First-principles data

K2ZnSi2O6 in C2221, #20 / HSE06 / calculated least direct gap: 5.90 eV / calculated band gap with spin-orbit coupling: 5.90 eV
Mg-Ta-Ni compound MgTa2Ni9 in P4/mmm, #123 / r²SCAN / absorption of a small sphere in water (400 to 700 nm): 8.8 μm²/μm³ / absorption of a small sphere in water (700 to 1350 nm): 2.1 μm²/μm³